We ran DFT-PBE on Na4Bi3SbSe8 (R-3m, rhombohedral) and found that its alloy formation enthalpy from the Fd-3m parent compounds NaBiSe2 and NaSbSe2 is 0.837 meV per atom and its hole conductivity effective mass (directional harmonic mean) is 1.529 mₑ.